## (101)-oriented alpha-cristobalite SiO2 with a silanol number of 4.9 OH/nm2 (all single silanols), reaction O-H* + GaCl3 → O-GaCl2* + HCl (first ligand exchange), 1.63 nm² cell
r2SCAN+rVV10 results
post-reaction HOMO level of the slab relative to E_vac (any gaseous by-product removed): -8.41 eV
slab LUMO energy relative to vacuum after the reaction step (any gaseous product removed): -2.22 eV
change in slab dipole per cell along the outward normal from before to after the step, once any volatile product has left: -0.26 e Å